Simulation summary

RPBE gives a single Zn adatom on a 1-ML pseudomorphic Zn film on Cu(100) (remark: not checked against measurements; the added element's arrangement is assumed) a lowest-barrier direction's hop activation energy of 0.102 eV and an exchange diffusion barrier with a surface atom of 0.045 eV.